Calculated properties

anti-aligned PtS₂ bilayer with a lateral offset midway between those of AbC AcB and AbC BaC stacking, site order bottom to top, uppercase = anion, E_ext = D/ε0 along +z (up), fixed ions by r2SCAN+rVV10 (remark: not checked against measurements) -> total energy minus that of the AbC AcB-stacked structure, both at -2 V/nm 21.20 meV per unit cell, total energy minus that of the AbC AcB-stacked structure, both at -1 V/nm 21.80 meV per unit cell, total energy minus that of the AbC AcB-stacked structure, both at -0.4 V/nm 22.16 meV per unit cell, total energy minus that of the AbC AcB-stacked structure, both at 0 V/nm 22.39 meV per unit cell, total energy minus that of the AbC AcB-stacked structure, both at 0.4 V/nm 22.61 meV per unit cell, total energy minus that of the AbC AcB-stacked structure, both at 1 V/nm 22.94 meV per unit cell